{"compound": "TiFePt2", "system": "(100)-oriented slab, thickness ≈ 8 Å, indexed as {110} in the underlying tetragonal cell, Ru substituted for the outermost Fe", "method": "PBEsol", "mean distance to the nearest neighbour [Å]": 2.603, "height between the outermost atoms [Å]": 5.674, "distance from a replaced site to the nearest atom of the rest of the film [Å]": 2.595}
{"compound": "Sc2InSe", "space_group": "R-3m", "system": "(11-20) surface, 7.3 Å film", "method": "r2SCAN", "work function [eV]": 3.3}
{"compound": "Sc5Si3", "space_group": "I4/mcm", "method": "r²SCAN+rVV10", "volume [Å³/atom]": 19}
{"compound": "ordered InSe0.125S0.875", "space_group": "R3m", "method": "HSE06+D3", "density [g/cm³]": 4.614, "mean distance to the nearest neighbour [Å]": 2.526, "lattice constant a [Å]": 7.798, "lattice constant c [Å]": 25.05, "mean distance from S to its 3 nearest neighbours [Å]": 2.520, "mean distance from Se to its 3 nearest neighbours [Å]": 2.620}
{"compound": "TaCuGe2", "space_group": "P4/nmm", "system": "neutral copper-on-tantalum antisite (CuTa), 32-site supercell", "method": "PBEsol", "density of states within about 0.4 eV of the Fermi level [states/eV per atom]": 0.257}
{"compound": "Au8AgZn6(0001) slab", "space_group": "R-3", "system": "10.6 Å thick film", "method": "LDA", "remark": "doubtful: it includes the strain energy of another functional's geometry", "surface energy [J/m2]": 1.4}
{"compound": "ordered MoS0.25Se0.5Te1.25", "space_group": "Cm", "system": "neutral vacancy on the molybdenum sublattice (VMo) (site 1 of 4), 24-site supercell", "method": "HSE06", "calculated widest gap near the Fermi level [eV]": 0.201, "calculated gap between filled and empty levels [eV]": 0.201}
{"compound": "Hf5In(10-10) slab", "space_group": "P-62m", "system": "4.7 Å thick film", "method": "r²SCAN+D3(BJ)", "work function [eV]": 3.5}
{"compound": "Sn2HgO2Cl2", "space_group": "C2/m", "method": "MACE-MPA-0 (machine-learned potential)", "formation energy [eV/atom]": -1.1}
{"compound": "Zn7S5Te2", "space_group": "P1", "system": "Sb substituting for S (site 3 of 5), 1 in 10", "method": "HSE06", "calculated widest gap near the Fermi level [eV]": 1.718, "calculated gap between filled and empty levels [eV]": 0.000}
{"compound": "L12 ScGa3", "system": "zinc substituting for gallium (ZnGa), 1/24 substitution", "method": "HSE06", "substitution energy [eV]": 0.0}
{"compound": "YAsS4", "space_group": "P-1", "system": "two-dimensional crystal, 2 monolayers", "method": "PET-OMAD-S+D3(BJ) (machine-learned potential)", "cleavage energy [J/m2]": 0.5}
{"compound": "HfNi5", "space_group": "F-43m", "method": "PET-OMat-S (machine-learned potential)", "shear modulus (Hill average) [GPa]": 90.35, "Young's modulus (Hill average) [GPa]": 234.4, "elastic constant C11 [GPa]": 297.1, "elastic constant C12 [GPa]": 140.4, "elastic constant C44 [GPa]": 99.38, "Poisson's ratio (Hill average)": 0.297}
{"compound": "SnMoSe3Te", "space_group": "Pm", "system": "two-dimensional crystal, 2 monolayers", "method": "rev-vdW-DF2", "remark": "doubtful", "work function [eV]": 5.5}
{"compound": "NbW2Mo3", "space_group": "Cmmm", "method": "PET-MAD-S 1.6 (machine-learned potential)", "formation energy [eV/atom]": 0.0}
{"compound": "SrTeO4(010) slab", "space_group": "P2/c", "system": "12.1 Å thick film", "method": "PBEsol", "calculated smallest direct gap [eV]": 1.887}